Calculated properties

r2SCAN+U with independent particles and HSE06's gap, at 589 nm run on Ni19FeO20 (space group C2/c), gap: HSE06, wavelength: 589, thickness: 500 finished: refractive index at 589 nm (for photon energies below the direct gap) = 2.33, refractive-index anisotropy Δn at 589 nm (when below the direct energy gap) = 0.003
r2SCAN with independent particles and HSE06's gap, at 589 nm run on Cd2Al2O5 (space group Cc), gap: HSE06, wavelength: 589, thickness: 500 finished: refractive index at 589 nm (for photon energies below the direct gap) = 1.93, refractive-index anisotropy Δn at 589 nm (when below the direct energy gap) = 0.006